First-principles data

Formula & Case & Functional & Remark & log10(k_rev/s⁻¹) with zero-point energy correction at 125 °C & log10(k_rev/s⁻¹) with zero-point energy correction at 400 °C \\
\hline
unsaturated bond on a Si atom bonded to three O atoms, close to the interface of SiO2 on Si(110) & 4.3 Å into the amorphous SiO2 from interface 2, total charge 0, reaction: Si• + NH3 → Si-NH2 + H & LC-ωPBE + transition-state theory with a kT/h prefactor & one path at one site in one model; the bonds that change differ from those named; an end point may not be fully relaxed; not checked against measurements & 6.3 & 9.2 \\
oxygen vacancy (V_O) in the vicinity of the HfO2/Si(001) interface & 1.0 Å into the amorphous HfO2 from interface 2, the lower (001) face of Si against HfO2, total charge 0, reaction: the O vacancy + H2 → 2 H on its cations & r2SCAN + transition-state theory with a kT/h prefactor & one path at one site in one model; the H2 is bound to the site; may include a change elsewhere in the stack; not checked against measurements & -3.0 & 3.7 \\